Computed values

| Compound | System | Functional | Remark | ΔE of reaction with adsorbates at infinite separation [eV] |
|---|---|---|---|---|
| surface reaction CHCC_ads → CH_ads + C2_ads over Ru(10-15) | - | rev-vdW-DF2 | not checked against measurements | -0.59 |
| decomposition of surface-bound NH3 to surface-bound NH2 and H on Mo(110) with 4.5 coadsorbed N(CH3)2 per nm² | slab area 1.12 × 10⁻¹⁴ cm² per cell | optB88-vdW//rev-vdW-DF2 | not checked against measurements; the layer rearranges into a higher form than its reference, and a lower one may exist | -1.01 |